Simulation summary

[GGA-PBEsol] trigonal ordered Sn0.25Ge0.25Si0.5O2 (P3): average volume per atom = 18.2 Å³/atom
[GGA-PBE] AgAl3, (100)-oriented film, about 10 Å thick ({111} on the underlying cubic axes): unit-cell edge length a = 4.828 angstrom, cell length b = 5.871 angstrom, avg. NN distance r_NN = 2.787 angstrom, geometric thickness (center to center of the outermost atoms) = 7.221 angstrom
[GGA-PBE] Ga3P2As (P3m1): computed bandgap = 0.94 eV
[GGA-PBEsol] SnGe2SeTe2 (P3m1), (11-20) surface, 6.3 Å film: VBM depth below vacuum = 4.65 eV
[GGA-PBEsol] TiNbO4 (Cmmm), (100) surface, 9.9 Å film: E_surf = 0.96 J/m2
[r2SCAN+D3(BJ)] trigonal SnSTe (P3m1), Bi on the Te site (Bi_Te) (site 2 of 2), 1 in 8: unit-cell edge length a = 3.893 angstrom, c-axis lattice parameter = 12.66 angstrom, ⟨d⟩ from the doped site to its 3 NNs = 2.932 angstrom, per-atom volume change ΔV/V_0 = 1.340 %
[PET-OMat-S (machine-learned potential)] cubic indium(III) nitride(110) surface (F-43m), 7.1 Å film: E_surf = 1.30 J/m2
[GGA-PBEsol] rhombohedral ordered Ga0.5Al0.5P0.5Sb0.5(11-20) surface (R3m), 8.3 Å film: EA = 4.14 eV
[r2SCAN+D4] cotunnite-type CaH2 (Pnma), (100) surface, 5.9 Å film: E_surf = 0.70 J/m2
[GGA-PBE] monoclinic ordered Sc0.25Ga0.25Al0.5N (Pm), neutral N vacancy (V_N) (next to 1 Al, 1 Ga and 2 Sc), under +3% of biaxial strain in the (010) plane ({11-20} on the underlying hexagonal axes), 32-atom cell: M_tot per cell = 1 Bohr magnetons, largest on-site spin moment = 0.125 Bohr magnetons
[GGA-PBEsol] 3C-carborundum(110) surface, 20.1 Å film, hydrogen-capped: EA = 3.61 eV
[WC+SOC] orthorhombic CoSBr (Pmmn), 2D sheet, 2 layers: WF = 5.67 eV
[DFT-LDA] rhombohedral dimolybdenum nitride(11-20) surface (R-3m), 7.3 Å film: WF = 4.47 eV [expt.: Mo2N (phase not stated): work function 5.33 eV]
[r²SCAN] MoSSe, Cl on the Se site (Cl_Se) in a sheet, 12.5% Cl: computed largest gap near E_F = 1.020 eV, computed occupied-unoccupied gap = 0.327 eV
[r2SCAN+D3(BJ)] W2SSe3 (P3m1), Cl substituting for S, 1 in 4: unit-cell edge length a = 3.270 angstrom, c-axis lattice parameter = 12.91 angstrom, ⟨d⟩ from the doped site to its 3 NNs = 2.529 angstrom, per-atom volume change ΔV/V_0 = 0.395 %
[GGA-PBEsol] monoclinic MgMnO2 (C2/m): largest on-site spin moment = 4.059 Bohr magnetons
[r²SCAN] M-yttrium orthoniobate(010) surface, 16.4 Å film: avg. NN distance r_NN = 1.937 angstrom, film thickness measured between the outermost atomic centers = 15.63 angstrom, smallest interatomic separation = 1.836 angstrom
[revPBE] C40 tantalum disilicide(0001) surface (P6_422), 10.9 Å film: electronic DOS in a window of about ±0.2 eV centered on the Fermi energy = 0.713 states/eV per atom
[r²SCAN] trigonal HfSiC2 (P3m1), Ga on the Si site (Ga_Si) (site 1 of 2), 1 in 18: ΔE_sub = 1.82 eV
[optB88-vdW] hcp zirconium(0001) surface, 7.7 Å film (remark: doubtful: it includes the strain energy of another functional's geometry): E_surf = 1.81 J/m2 [expt.: Zr (α (hcp), P63/mmc): mean surface energy 1.9 J/m²]
[r²SCAN] Cu3Au-type VIr3, neutral H interstitial (H_i), 32-atom cell: electronic DOS in a window of about ±0.4 eV centered on the Fermi energy = 0.584 states/eV per atom
[GGA-PBEsol] monoclinic ordered Pd2Ge0.5Si0.5 (C2/m): electronic DOS in a window of about ±0.2 eV centered on the Fermi energy = 0.340 states/eV per atom
[MACE-MPA-0+D3(BJ) (machine-learned potential)] cubic calcium magnesium silicide (F-43m): Debye temperature Θ_D from the average sound velocity = 468.5 K
[r2SCAN+rVV10] orthorhombic ordered Ba0.5Sr0.5FCl (Imma) (remark: doubtful: it includes the strain energy of another functional's geometry): E_form = -3.67 eV atom⁻¹